Q: What does RPBE give for an iridium interstitial (Ir_i) in IrSi (Pnma) (remark: the same calculation in r2SCAN missed its lab check on diffusion in compounds; the perfect crystal would probably distort at 0 K; a lower path may exist; the crystal distorts easily, so it may depend on the cell; may not be converged with the cell's size)?
A: The activation energy for diffusion along a (formation + migration), stoichiometric crystal at 300 °C is 3.81 eV and the c-axis diffusion activation energy Q, E_f + E_m, stoichiometric composition at 300 °C is 3.81 eV.